Computed values

According to r2SCAN+rVV10, the reaction Si-F + HBr → Si-Br + HF of one molecule with one Si-F bond in fluorosilicate glass (SiOF) with 7% F (modelled as Si36F8O68) (at one 1.58 Å bond picked for a low transition state, with the attacked Si bonded to 1 F and 3 O, and the leaving F to 1 Si, in the product) (remark: the glass is a bond-switching model) has a d(Si–Br) between the attacked atom and the Br from the molecule of 2.18 angstrom.